Computed values

a single Al adatom on bare RuAl(110), unreacted with the surface; RPBE (remark: the same calculation in r2SCAN+rVV10 missed its lab check); binding energy against the free atom (positive if bound) 3.77 eV